Simulation summary

rev-vdW-DF2 run on RuF adsorbed on Ru(0001) with a precoverage of 9.8 NH nm⁻², 1.02 nm² cell finished: shortest bond from adsorbate Ru to surface Ru = 2.33 Å, Ru-F bond length of the adsorbed species = 1.94 Å